Calculated properties

LaGdCd6 (P-6m2) | HISS (remark: doubtful: it includes the strain energy of another functional's geometry) | alloy formation enthalpy from the P63/mmc parent compounds GdCd$_{3}$ and LaCd$_{3}$: 7.526 meV atom⁻¹